According to scalar-relativistic r²SCAN, an isolated pair of neutral Li and Y atoms (lowest electronic state found, the interaction energy over the bare nuclei's repulsion) (remark: not checked against measurements) has an interatomic screening function at 0.8 Å separation of 0.0346, an interatomic screening function at 0.9 Å separation of 0.0261, an interatomic screening function at 1 Å separation of 0.0195, an interatomic screening function at 1.1 Å separation of 0.0144, an interatomic screening function at 1.2 Å separation of 0.0105 and an interatomic screening function at 1.3 Å separation of 0.00765.
At the r²SCAN level, the Mn interstitial (Mn$_\text{i}$) in anatase titania (I4$_{1}$/amd, no. 141) (in the lowest-energy configuration along its migration path) (remark: not checked against measurements) shows a defect relaxation volume in charge state +3 at E$_{F}$ = E$_{VBM}$ of 10.5 Å³ and a V$_{rel}$ (q = +3, E$_{F}$ = CBM) of 8.8 Å³.
According to PBE0-D3(BJ)//ωB97X-D3(BJ), gaseous CoCp(NH3) (name: ammine(cyclopentadienyl)cobalt) (remark: not checked against measurements; a structure keeps a stray imaginary mode; the ion is at best metastable; a dipole-bound anion wouldn't show in this basis) has an adiabatic electron affinity (anion is a weakly bound complex of fragments) of -0.41 eV.
At the LAK + Landauer transport level, Ag at the Σ13 (510)[001] symmetric tilt grain boundary in fcc Cu (substituting for Cu, 3.07 solute atoms per nm²) (remark: the same calculation in r2SCAN missed its lab check on pure metals' clean boundaries; may not be converged) shows an added area-specific resistance vs. the undoped boundary of 0.026 fΩ m², a resistance-area product of 0.141 fΩ m², a mean electron reflectivity of 13.7 % and a Landauer conductance per unit area of 0.9718 ×10¹⁵ S/m².
At the r²SCAN-D4/SMD//B3LYP-D4 level, the aqueous cleavage of the Si-Si bond of SiH-Si at a corner of a ten-atom cage cut from silicon and capped with H, as on a (111) face (a cluster model of silicon) by F⁻ (3 further explicit waters, etchant at 1 mol/L, associative path) (remark: this method missed its lab check) shows a Gibbs free energy of association of the separated reactants into the reactant complex at 25 °C of 31.2 kJ/mol, a G(TS1) − G(separated reactants) for Si–F formation at 25 °C of 73.6 kJ/mol, a G(first intermediate, adduct) − G(separated reactants) at 25 °C of 56.0 kJ/mol, a Gibbs energy of the 2nd intermediate with respect to the infinitely separated reactants at 25 °C (bond ruptured, new group attached to the centre) of 94.2 kJ/mol, a G$_{rel}$ of intermediate 3 (bond cleaved, new substituent on the central atom, 25 °C, zero at isolated reactants) of 106.8 kJ/mol and a TS4 Gibbs energy ΔG referenced to the separate reactants at 25 °C (transfer of hydrogen) of 100.2 kJ/mol.
At the ωB97M-V//r²SCAN+rVV10 level, the reaction Si* + F* + CH3COOH(g) → Si(CH3COO)* + HF(g) at a top Si atom (originally bonded to 3 O and 1 F) on α-cristobalite SiO$_{2}$(101) with 4.9 × 10¹⁴ F atoms per cm² (lateral cell area of 1.63 nm²) (remark: not checked against measurements) shows a reaction energy of the ligand's uptake of 0.42 eV.
According to r²SCAN+rVV10//rev-vdW-DF2, the reaction TiH(N(CH3)2)2Cl* + H* → Ti(N(CH3)2)2Cl* + H2* on Al-terminated γ-TiAl(110) (remark: this method puts whole depositions too far uphill; the slab's lower magnetic state isn't used) has a ΔE$_{rxn}$ (species adsorbed separately) of 1.11 eV.
According to r²SCAN+rVV10, wurtzite GaN with Sc on 16.7% of the cation sites ((0001) film at +3% biaxial strain, one quasi-random Ga40Sc8N48 cell) has a density of 5.416 g/cm3, an effective polar optical phonon frequency in the plane normal to c of 507 cm^-1 and an effective polar phonon frequency (∥ c) of 460 cm^-1.
According to ωB97X-D3(BJ), gaseous Fe(chd)(CO)2 (name: dicarbonyl(1,3-cyclohexadiene)iron) (remark: a ground state's spin is unsure) has a length of the shortest bond between central Fe and ligand C of 1.775 angstrom, a maximum Fe–C distance (central atom to ligand) of 2.078 angstrom, a C–Fe–C interatomic angle of 100 °, a smallest C-Fe-chd angle of 121 degrees and a largest C-Fe-chd angle of 122 degrees.
According to RPBE//rev-vdW-DF2, SiI$_{2}$ on Co/Si-terminated CoSi(100) in the presence of preadsorbed oxygen (7.7 × 10¹⁴ atoms/cm²) (simulation cell of 1.17 nm² in the surface plane) (remark: the same calculation in rev-vdW-DF2 missed its lab check on clean surfaces; the surface itself rearranges; the layer rearranges into a higher form than its reference, and a lower one may exist; the layer has a lower arrangement that the search missed) has an adsorption energy, with more negative values meaning stronger binding of -1.44 eV.
According to r²SCAN with HSE06 band edges, In at the Sr position (In$_\text{Sr}$) in orthorhombic SBT (Cmc2$_{1}$, no. 36) (atoms exchanged with reservoirs of the pure elements) (remark: not checked against measurements) has a defect formation energy E^f for a mid-gap Fermi level of 4.21 eV and a thermodynamically stable charge state at E$_{F}$ = E$_{VBM}$ + E$_{g}$/2 of 1 e.
According to r²SCAN, the O-O pair (O$_\text{i}$–O$_\text{i}$) in bixbyite indium sesquioxide (q = -2) (remark: such values missed their lab check) has an initial-state chemical shift of the oxygen 1s binding energy for one atom 3.5 Å from the centre of the defect, referenced to the perfect lattice of -0.91 eV, an initial-state chemical shift of the oxygen 1s binding energy for one atom 4.1 Å from the centre of the defect, referenced to the perfect lattice of -1.26 eV, an initial-state chemical shift of the oxygen 1s binding energy for one atom 4.3 Å from the centre of the defect, referenced to the perfect lattice of -0.55 eV and an initial-state chemical shift of the oxygen 1s binding energy for one atom 4.6 Å from the centre of the defect, referenced to the perfect lattice of -1.26 eV.